formula & space group & theory & remark & bulk modulus [GPa] \\
\hline
CaNiPt2Al2 & Cmmm & PBEsol & - & 137 \\
rhombohedral K$_{2}$AgYI$_{6}$ & R3 & PBEsol & - & 20 \\
CaY2InS & P4/mmm & SevenNet-0 (machine-learned potential) & - & 69 \\
IrNiSi2 & Pmn21 & PET-OMat-S (machine-learned potential) & - & 186 \\
Ba2Bi2O2Te3 & C2/m & MACE-MPA-0 (machine-learned potential) & - & 28 \\
tetragonal Ba$_{2}$MgS$_{2}$Br$_{2}$ & I4/mmm & PET-OMat-S (machine-learned potential) & - & 35 \\
Ga2TaBiO8 & Cmmm & PBEsol & - & 192 \\
Heusler Co2FeSn & Fm-3m & HSE06 & - & 155 \\
tetragonal Sc$_{4}$TiC$_{4}$ & I4/m & MACE-MPA-0 (machine-learned potential) & - & 131 \\
orthorhombic TaWZr$_{2}$C$_{4}$ & Pmm2 & PET-OMat-S (machine-learned potential) & - & 233 \\
tetragonal ordered Mg$_{0.2}$Hg$_{0.8}$O & I4/m & SevenNet-l3i5 (machine-learned potential) & - & 84 \\
tetragonal LaCu$_{3}$Si & P4mm & PBEsol & - & 106 \\
ZrHfN2 & Pmmn & PBEsol & - & 279 \\
rhombohedral Zr$_{3}$C$_{2}$ & R-3c & PET-OMAD-S (machine-learned potential) & - & 163 \\
triclinic Ru$_{3}$As$_{7}$P$_{5}$ & P1 & SevenNet-l3i5 (machine-learned potential) & - & 123 \\
Fe5Ir & Cmmm & PET-OMat-S (machine-learned potential) & - & 155 \\
rhombohedral NiAg & R-3m & PBEsol & - & 154 \\
ZnAl2SnN4 & I-42m & BEEF-vdW & - & 159 \\
rhombohedral Zn$_{2}$HgO$_{3}$ & R-3m & SevenNet-0 (machine-learned potential) & - & 120 \\
KCaSb & P4/nmm & PET-MAD-S 1.6 (machine-learned potential) & - & 20 \\
orthorhombic V$_{5}$Pd & Cmmm & SevenNet-l3i5 (machine-learned potential) & - & 175 \\
rhombohedral B$_{2}$NP & R3m & SevenNet-l3i5 (machine-learned potential) & doubtful: it relaxed to a cell whose proportions differ from the given one's by over 8% & 273 \\
orthorhombic Ca$_{2}$MgSbAs & Cmc2$_{1}$ & PET-OMat-S (machine-learned potential) & - & 38 \\
orthorhombic TaVCo$_{6}$ & Cmmm & PBEsol & - & 238 \\